Calculated properties

r2SCAN with HSE06 band edges gives Bi on Ca's site in CaF2 (space group Fm-3m) a zero phonon line (hole capture at charge -1) of 7.01 eV, a relaxation energy (hole capture at charge -1) of 1.97 eV and an emission width at 300 K (hole capture at charge -1) of 0.80 eV.
HSE06 gives a substitutional Pt impurity at the Si site (Pt(Si)) in zircon-type hafnium orthosilicate a zero phonon line (electron capture at charge 0) of 4.02 eV, a relaxation energy (electron capture at charge 0) of 1.67 eV, a mean phonon energy (electron capture at charge 0) of 68 meV, a lower bound on the Huang Rhys factor (electron capture at charge 0) of 24.5, a classical barrier to nonradiative capture (electron capture at charge 0) of 0.82 eV and an emission peak if radiative (electron capture at charge 0) of 2.35 eV.